Computed values

DFT (PBEsol) gives Hf4FeCu3 in Pmmm (+1.6% biaxial strain in the (001) plane) a DOS near E_F (about ±0.2 eV) of 1.022 states/eV per atom, a strain energy of 5.645 meV/atom and an average in-plane stress (σ_xx + σ_yy)/2 (tensile > 0) of 3.559 GPa. r2SCAN+SOC gives Au2NiSn in R3m ([1-100], [0001] shear strain component = +3.6%) a calculated VBM–CBM gap of 0.00 eV.